When Cu at the Σ5 (001) twist grain boundary in fcc Al (substituting for Al, 2.51 solute atoms per nm²) is calculated with r²SCAN + Landauer transport (remark: this method missed its lab check on pure metals' clean boundaries; the solute changed the boundary's structure; may not be converged), the change in specific resistance relative to the clean grain boundary is 0 fΩ m², the RA is 0.282 fΩ m², the mean electron reflection probability is 29.2 % and the G/A (Landauer) is 1.036 ×10¹⁵ S/m². We ran r²SCAN on the point defect Ga_i in TaC (space group Fm-3m, cubic) (remark: not checked against measurements; it pushes an atom of C off its site) and found that its dissolution energy of Ga, referenced to bulk Ga is 9.00 eV.